Simulation summary

amorphous SiO2 with 4.1 OH per nm², reaction O-H* + HfCl4 → O-HfCl3* + HCl at a full inhibitor layer of trimethoxy(propyl)silane (bound by Si(nPr)(OMe)3 + H* → SiC5H13O2* + CH4O; 2.8 per nm²), less one molecule per cell,, 1.45 nm² cell, gas at 10 Pa / transition-state theory on HSE06-D3(BJ)//r²SCAN+rVV10 (remark: not checked against measurements; an unconfirmed saddle; one patch of a glass that a learned potential made; the separated products may be too high; the slab has a lower form; with estimated vibrations) / log10(net TOF / s⁻¹) at 150 °C, without competing reactions: 4.2 / log10(net TOF / s⁻¹) at 250 °C, without competing reactions: 4.1 / log10(net TOF / s⁻¹) at 350 °C, without competing reactions: 4.1
Si(100)-(2×1), with one F on each dimer atom, etch step (*Si)SiF3 → *SiF + SiF2(g) (SiF2 leaving; once the site has reacted with 2 F2; Ge in place of one of the site's Si neighbours), 1.18 nm² cell / r²SCAN+rVV10 (remark: this method missed its lab check on desorption) / energy of reaction with the products at infinite separation: 2.70 eV / ΔE_des of the gaseous product: 0.44 eV
amorphous In-Ga-Zn-O (In:Ga:Zn = 1:2:1), O atom (bonded to 1 Ga and 3 Zn at 1.90 to 2.10 Å), defect-free, quenched sample 2 / LAK on r²SCAN geometries (remark: such values missed their lab check; a learned potential made the glass) / NQCC C_Q for ¹⁷O: 2.12 MHz
Mo in Im-3m, P trapped at a vacancy, P next to 14 Mo, including the vacancy's formation, P taken from P2 gas / PBEsol on rescaled r²SCAN geometries (remark: not checked against measurements) / solution energy E_sol excluding zero-point energy: -1.47 eV / ZPE-corrected solution energy (ZPE from r2SCAN): -1.47 eV
InGaZnO₄ (amorphous, low density, 5.24 g/cm³), O atom (bonded to 1 In, 1 Ga and 1 Zn at 1.81 to 2.13 Å), defect-free, quenched sample 2 / r2SCAN (remark: such values missed their lab check; a learned potential made the glass) / NQCC C_Q for ¹⁷O: 6.07 MHz / EFG asymmetry parameter η: 0.04
O vacancy with added N near the interface of orthorhombic Hf0.5Zr0.5O2(100) on amorphous SiO2, 0.7 Å into the orthorhombic Hf0.5Zr0.5O2 from interface 1 / HISS (remark: one site in one model; includes a wider rearrangement of the stack; its depth differs with its charge; the same calculation in HSE06 missed its lab check) / CTL (+4/+3) relative to the o-Hf₀.₅Zr₀.₅O₂ VBM: 2.73 eV
single Cu adatom on Si0.5Ge0.5(100)-(2×1), with one H on each dimer atom, unreacted with the surface / HSE06+D3(BJ)//r²SCAN+rVV10 (remark: the same calculation in r2SCAN+rVV10 missed its lab check; an atom lies within the surface) / energy required to remove the adatom from the surface to vacuum as a free atom: 1.65 eV
perovskite phase of CaZrO₃, (111) film at -2% biaxial strain, space group P21/c, pseudocubic axes a ≤ b ≤ c / LDA (remark: not checked against measurements) / length of lattice vector a: 3.897 Å / length of lattice vector b: 3.950 Å / c: 3.950 Å / volume per f.u.: 60.74 Å^3 / average cation–anion–cation bond angle between linked octahedra: 143.4 deg / max(abs(α − 90°), abs(β − 90°), abs(γ − 90°)): 2.2 deg
monoclinic HfO₂ in P2₁/c, no. 14, Li_Hf defect, net spin 0 μB at charge -1 and 1 μB at charge -2, in a metastable form at charge -2 / r2SCAN (remark: one charge is never the lowest (negative U); such values missed their lab check) / ΔE_rel at q = -2, initial geometry q = -1: 3.82 eV
hcp Ru(112̄0) capped with a thin melt-quenched SiC layer, layer of 45 atoms per nm², mean of 2 samples, 80 Å² surface cell / r2SCAN (remark: a learned potential made the layer) / avg. Ru-C bond length, deposit–substrate: 2.21 Å / avg. Ru-Si bond length, deposit–substrate: 2.51 Å
gaseous WI5⁺, singlet, cation of: tungsten pentaiodide / ωB97X-D3(BJ) (remark: a ground state's spin is unsure; the ion may have a lower form) / W Hirshfeld charge: 0.29 e / least positive Hirshfeld partial charge among the iodine atoms: 0.03 e / highest Hirshfeld charge on any I atom: 0.19 e
amorphous In-Ga-Zn-O (In:Ga:Zn = 5:1:6), O atom (bonded to 3 In and 1 Ga at 1.86 to 2.35 Å), defect-free, quenched sample 2 / r²SCAN with semicore states (remark: such values missed their lab check; a learned potential made the glass) / NQCC C_Q for ¹⁷O: 3.22 MHz
amorphous In-Ga oxide (In:Ga = 1:5), Ga atom (neighbours O at 1.96, 2.02, 2.04, 2.06 and 2.23 Å; H at 1.61 Å; nearest metal Ga at 2.99 Å; 1.61 Å from the defect) at interstitial H (charge -1; as H on metal; nearest metals Ga at 1.6 Å, Ga at 2.6 Å, Ga at 3.1 Å, Ga at 3.2 Å and Ga at 3.3 Å) / r²SCAN ΔSCF (remark: not checked against measurements; a learned potential made the glass; usually not the lowest form at this charge; without the cell's charged background, about 0.2 eV higher per unit of positive charge) / ΔBE(Ga 2p) relative to the Ga mean in the defect-free film: -0.48 eV
pair of neutral Ni and Pb atoms in vacuum, lowest electronic state found, spin-unrestricted / scalar-relativistic r²SCAN / net unpaired electron count at an internuclear distance of 0.8 Å: 2 / net unpaired electron count at an internuclear distance of 0.9 Å: 2 / net unpaired electron count at an internuclear distance of 1 Å: 2 / net unpaired electron count at an internuclear distance of 1.1 Å: 2 / net unpaired electron count at an internuclear distance of 1.2 Å: 2 / net unpaired electron count at an internuclear distance of 1.3 Å: 2
CH₃O* → CH₃* + O* on the Al-terminated Al₃Ta(110) surface / RPBE//rev-vdW-DF2 (remark: not checked against measurements) / reaction energy at infinite separation of the adsorbed species: -0.74 eV
the reaction TaI2* → TaI* + I* on N-terminated ε-TaN(10-11) / r²SCAN+rVV10//rev-vdW-DF2 (remark: the same calculation in rev-vdW-DF2 missed its lab check) / E_a from the adsorbed reactant: 0.11 eV